{"formula": "gaseous MoS", "case": "name: molybdenum monosulfide", "xc": "CCSD(T)//ωB97X-D3(BJ)", "remark": "not checked against measurements; spin-contaminated", "AIE [eV]": 7.26}
{"formula": "gaseous MeCp", "case": "name: methylcyclopentadienyl radical", "xc": "PBE0-D3(BJ)//ωB97X-D3(BJ)", "remark": "a ground state's spin is unsure", "AIE [eV]": 7.90}
{"formula": "gaseous FeOF", "case": "name: fluorooxoiron", "xc": "PBE0-D3(BJ)//ωB97X-D3(BJ)", "remark": "not checked against measurements; the double hybrid and the other functionals disagree; a ground state's spin is unsure", "AIE [eV]": 10.76}
{"formula": "gaseous CH3SiH2CH2SiH2", "xc": "ωB97M-V//ωB97X-D3(BJ)", "remark": "not checked against measurements", "adiabatic ionization energy (AIE) including structural rearrangement of the cation [eV]": 6.17}
{"formula": "gaseous IrCl", "case": "name: iridium monochloride", "xc": "PBE0-D3(BJ)//ωB97X-D3(BJ)", "remark": "not checked against measurements", "AIE [eV]": 8.96}
{"formula": "gaseous SiF2(NEtMe)", "case": "name: (ethylmethylamido)difluorosilicon", "xc": "CCSD(T)//ωB97X-D3(BJ)", "remark": "not checked against measurements", "AIE [eV]": 6.97, "vertical electron affinity EA_v [eV]": 0.91, "adiabatic electron affinity [eV]": 1.79, "anion vertical electron detachment energy (VEDE) [eV]": 2.69}
{"formula": "gaseous Ph", "case": "name: phenyl radical", "xc": "CCSD(T)//ωB97X-D3(BJ)", "AIE [eV]": 8.23, "adiabatic electron affinity [eV]": 1.12}
{"formula": "gaseous Te(NH2)", "case": "name: amidotellurium", "xc": "r2SCAN-D4//ωB97X-D3(BJ)", "remark": "not checked against measurements; a ground state's spin is unsure", "AIE [eV]": 8.07}
{"formula": "gaseous IrH3", "case": "name: iridium trihydride", "xc": "CCSD(T)//ωB97X-D3(BJ)", "remark": "not checked against measurements", "AIE [eV]": 8.94, "vertical electron affinity EA_v [eV]": 0.42, "adiabatic electron affinity [eV]": 0.84, "anion vertical electron detachment energy (VEDE) [eV]": 2.40}
{"formula": "gaseous Zn(NSi2H6)", "case": "name: (disilylamido)zinc", "xc": "ωB97M-V//ωB97X-D3(BJ)", "remark": "not checked against measurements", "AIE [eV]": 8.15}
{"formula": "gaseous TiFCl3", "case": "name: trichlorofluorotitanium", "xc": "r2SCAN-D4//ωB97X-D3(BJ)", "remark": "not checked against measurements", "AIE [eV]": 11.25, "vertical electron affinity EA_v [eV]": 1.63, "adiabatic electron affinity [eV]": 2.24, "anion vertical electron detachment energy (VEDE) [eV]": 2.67}
{"formula": "gaseous Si(O)H2", "case": "name: dihydridooxosilicon", "xc": "CCSD(T)//ωB97X-D3(BJ)", "remark": "the ion is at best metastable", "AIE [eV]": 10.59}
{"formula": "gaseous Cr(CO)6", "case": "name: hexacarbonylchromium", "xc": "ωB97M-V//ωB97X-D3(BJ)", "remark": "far from the other functionals; the double hybrid and the other functionals disagree; may be wrong, to judge by measurements", "AIE [eV]": 7.75}
{"formula": "gaseous ZnBr2", "case": "name: zinc dibromide", "xc": "CCSD(T)//ωB97X-D3(BJ)", "remark": "not checked against measurements", "AIE [eV]": 10.81, "vertical electron affinity EA_v [eV]": 0.40, "adiabatic electron affinity [eV]": 1.15, "anion vertical electron detachment energy (VEDE) [eV]": 2.37}
{"formula": "gaseous CuF(NH2)", "case": "name: amidofluorocopper", "xc": "r2SCAN-D4//ωB97X-D3(BJ)", "remark": "not checked against measurements; a ground state's spin is unsure", "AIE [eV]": 10.03}
{"formula": "gaseous BHF", "case": "name: fluorohydridoboron", "xc": "B2GP-PLYP-D3(BJ)//ωB97X-D3(BJ)", "AIE [eV]": 7.93}
{"formula": "gaseous CH3", "case": "name: methyl radical", "xc": "r2SCAN-D4//ωB97X-D3(BJ)", "AIE [eV]": 10.15}
{"formula": "gaseous CF3CCCF2CF2", "xc": "ωB97M-V//ωB97X-D3(BJ)", "remark": "not checked against measurements", "AIE [eV]": 8.85}
{"formula": "gaseous RhI", "case": "name: rhodium monoiodide", "xc": "B2GP-PLYP-D3(BJ)//ωB97X-D3(BJ)", "remark": "not checked against measurements; includes a large, rough spin-orbit shift; a ground state's spin is unsure", "AIE [eV]": 8.29}
{"formula": "gaseous In(nPr)", "case": "name: propylindium", "xc": "ωB97M-V//ωB97X-D3(BJ)", "remark": "not checked against measurements", "AIE [eV]": 6.89}
{"formula": "gaseous CuCl(NH2)", "case": "name: amidochlorocopper", "xc": "CCSD(T)//ωB97X-D3(BJ)", "remark": "not checked against measurements", "adiabatic ionization energy (AIE) including structural rearrangement of the cation [eV]": 9.05, "vertical electron affinity EA_v [eV]": 2.79, "adiabatic electron affinity [eV]": 2.87, "anion vertical electron detachment energy (VEDE) [eV]": 3.36}
{"formula": "gaseous CdO", "case": "name: cadmium monoxide", "xc": "CCSD(T)//ωB97X-D3(BJ)", "remark": "not checked against measurements; the neutral has a lower form", "AIE [eV]": 8.48, "adiabatic electron affinity [eV]": 2.29}
{"formula": "gaseous MePO3H2", "case": "name: methylphosphonic acid", "xc": "ωB97M-V//ωB97X-D3(BJ)", "remark": "not checked against measurements", "AIE [eV]": 10.12}
{"formula": "gaseous RuS2", "case": "name: ruthenium disulfide", "xc": "ωB97M-V//ωB97X-D3(BJ)", "remark": "not checked against measurements; unsure, as CCSD(T) disagrees; a ground state's spin is unsure; spin-contaminated", "adiabatic ionization energy (AIE) including structural rearrangement of the cation [eV]": 7.36}